{"compound": "LaCuNb2O7Cl", "space_group": "P4/mmm, #123", "method": "r²SCAN+U", "average atomic basin volume of lanthanum from Bader analysis [Å³]": 17.0, "average atomic basin volume of copper from Bader analysis [Å³]": 11.2, "average atomic basin volume of niobium from Bader analysis [Å³]": 9.3, "average atomic basin volume of oxygen from Bader analysis [Å³]": 14.1, "average atomic basin volume of chlorine from Bader analysis [Å³]": 29.9}
{"compound": "Ti2CoNiIr2Ga2", "space_group": "P-4m2, #115", "method": "r2SCAN", "C11 [GPa]": 336, "C12 [GPa]": 105, "C13 [GPa]": 193, "C33 [GPa]": 249, "C44 [GPa]": 115, "C66 [GPa]": 25.7}
{"compound": "ordered SbTe0.5S2.5", "space_group": "Cmcm, #63", "method": "r²SCAN+rVV10 shifted to the HSE06 gap", "refractive index na at 589 nm": 3.40, "index of refraction along b at a wavelength of 589 nm": 3.40, "refractive index along the c axis at 589 nm": 4.07}
{"compound": "Cs2AgCl2F2", "space_group": "Cmce, #64", "method": "r²SCAN+rVV10", "E_VBM − E_VBM(opposite spin) [eV]": 0.91, "E_CBM(opposite spin) − E_CBM [eV]": 3.73}